Calculated properties

[r2SCAN+rVV10] (111)-oriented silicon in which every top surface atom carries one H atom, etch step (*Si)GeH(OH)2 → *Si(OH) + GeH(OH)(g) (GeH(OH) leaving), simulation cell of 1.15 nm² (remark: its k-points omit Γ, so the gap may be too wide): theoretical pre-reaction bandgap of the thin slab with surface states = 1.43 eV, theoretical band gap of the thin slab at the transition state, including surface states = 1.41 eV, theoretical post-step slab gap (thin slab, incl. surface states, free of gaseous products) = 1.42 eV